Task: estimate the r²SCAN result for Sc4 Se3 Tl1(01-15) surface in R-3m, #166.
Answer: surface energy 0.7 J/m2

Q: What does r²SCAN+rVV10 give for the (10-14) face of barium copper tin sulfide (BaCu2SnS4) in P3121, #152?
A: The surface energy is 0.7 J/m2.

Task: estimate the r²SCAN+rVV10 result for Ho1 Na1 Te2(10-14) surface in R-3m, #166.
Answer: surface energy 0.5 J/m2

Task: estimate the r²SCAN result for In1 N1 O1 Zn1(010) surface in Pca21, #29.
Answer: surface energy 0.9 J/m2

Task: estimate the r²SCAN+rVV10 result for As1 Bi3 Te3(102) surface in P21/m, #11.
Answer: surface energy 0.3 J/m2

Task: estimate the r²SCAN result for Bi3 O6 Y1(110) surface in Ia-3, #206.
Answer: surface energy 0.4 J/m2

Task: estimate the r²SCAN+rVV10 result for antiperovskite Sc3InN(111) surface.
Answer: surface energy 2.0 J/m2

Task: estimate the RPBE result for B1 Pd3(021) surface in Pnma, #62.
Answer: surface energy 1.2 J/m2